Y4CoCu3 [Pmm2] / r2SCAN / cell parameter a: 3.761 Å / length of lattice vector b: 4.374 Å / cell parameter along the c axis: 10.20 Å
CuAg [R-3m, rhombohedral], zinc atom occupying a copper lattice site, 1 in 16 / r2SCAN / cell parameter a: 2.775 Å / cell parameter along the c axis: 13.19 Å / mean dopant–neighbour distance over the 12 closest atoms: 2.772 Å / relative change in volume per atom: 0.433 %
Zn4RbP3 [R-3m, rhombohedral] / r2SCAN / cell parameter a: 4.025 Å / cell parameter along the c axis: 35.26 Å
CuYCaTe3 [Cmcm, orthorhombic] / r2SCAN / cell parameter a: 4.256 Å / length of lattice vector b: 14.21 Å / cell parameter along the c axis: 11.38 Å
MgRuAs [P-62m] / r2SCAN / cell parameter a: 6.707 Å / cell parameter along the c axis: 3.598 Å / density ρ: 7.120 g/cm³ / nearest-neighbor distance averaged over all atoms: 2.561 Å / minimum atomic pair distance r_min: 2.463 Å
TlLi2SbBr6 [R-3, rhombohedral] / r2SCAN / cell parameter a: 6.938 Å / cell parameter along the c axis: 23.79 Å
FeTa5 [P4/mmm, tetragonal] / r2SCAN / cell parameter a: 3.206 Å / cell parameter along the c axis: 9.843 Å / density ρ: 15.77 g/cm³ / nearest-neighbor distance averaged over all atoms: 2.772 Å / minimum atomic pair distance r_min: 2.714 Å
BiSbSe2Te [R3m, rhombohedral], titanium atom occupying an antimony lattice site, 25% Ti / r2SCAN+D3(BJ) / cell parameter a: 4.148 Å / cell parameter along the c axis: 29.32 Å / mean dopant–neighbour distance over the 6 closest atoms: 2.766 Å / relative change in volume per atom: -2.208 %
Al4Ni3Co [Pmmm, orthorhombic] / r2SCAN (remark: doubtful: the cells may be in different spin or electronic states, so their differences needn't come from the stated change) / cell parameter a: 2.821 Å
Bi4Zr3Hf [Pmmn, orthorhombic] / r2SCAN / cell parameter a: 5.593 Å / length of lattice vector b: 11.19 Å / cell parameter along the c axis: 6.591 Å
Zn3Hg2S5 [Cm, monoclinic], aluminum atom occupying a zinc lattice site (site 3 of 3), 1 in 9 / r2SCAN / cell parameter a: 13.14 Å / length of lattice vector b: 3.920 Å / cell parameter along the c axis: 9.823 Å / mean dopant–neighbour distance over the 4 closest atoms: 2.283 Å / relative change in volume per atom: 1.250 %
Al5Cu2 [R-3m, rhombohedral] / r2SCAN / cell parameter a: 2.786 Å / cell parameter along the c axis: 45.20 Å
Zn4Cd4S5Te3 [P3m1, trigonal] / r2SCAN / cell parameter a: 4.168 Å / cell parameter along the c axis: 27.42 Å
Sn4NbS6Se4 [P3m1, trigonal], tellurium atom occupying a selenium lattice site (site 3 of 4), 1 in 12 / r2SCAN+D3(BJ) / cell parameter a: 3.682 Å / cell parameter along the c axis: 30.34 Å / mean dopant–neighbour distance over the 3 closest atoms: 2.846 Å / relative change in volume per atom: 1.140 %
stannite SnHgCu2Te4, sodium atom occupying a tin lattice site, 1 in 4 / r2SCAN / cell parameter a: 6.227 Å / cell parameter along the c axis: 12.50 Å / mean dopant–neighbour distance over the 4 closest atoms: 2.915 Å / relative change in volume per atom: -0.007 %
Cu9Hf2Sc [C2/m, monoclinic], silver atom occupying a copper lattice site (site 3 of 3), 1 in 27 / r2SCAN / cell parameter a: 8.597 Å / length of lattice vector b: 4.906 Å / cell parameter along the c axis: 8.592 Å / mean dopant–neighbour distance over the 7 closest atoms: 2.552 Å / relative change in volume per atom: 1.357 %